## InAs (space group F-43m), in shear on (111) along [11-2], other stresses relaxed
RPBE results
shear stress (true) at 1.4% applied shear strain: 0.27 GPa
shear stress (true) at 3.5% applied shear strain: 0.66 GPa
shear stress (true) at 7% applied shear strain: 1.23 GPa
shear stress (true) at 10.5% applied shear strain: 1.73 GPa
shear stress (true) at 14% applied shear strain: 2.17 GPa
shear stress (true) at 17.5% applied shear strain: 2.52 GPa

## PtAl₂ (space group Fm3̄m), fluorite structure, hydrostatically stretched to 2 GPa tension then sheared on (001) along [110], all other stresses relaxed, zero strain and stress at the stretched state
DFT (PBEsol) results
shear stress (true) at 1.4% applied shear strain: 0.68 GPa
shear stress (true) at 3.5% applied shear strain: 1.59 GPa
shear stress (true) at 7% applied shear strain: 3.20 GPa
shear stress (true) at 10.5% applied shear strain: 4.68 GPa

## Ta (space group Im-3m), in shear on (123) along [-1-11], other stresses relaxed
RPBE results
remark: past the first instability in r2SCAN
shear stress (true) at 17.5% applied shear strain: 5.95 GPa
shear stress (true) at 20% applied shear strain: 6.10 GPa
shear stress (true) at 21% applied shear strain: 6.09 GPa
shear stress (true) at 22.8% applied shear strain: 5.92 GPa
shear stress (true) at 24.5% applied shear strain: 5.49 GPa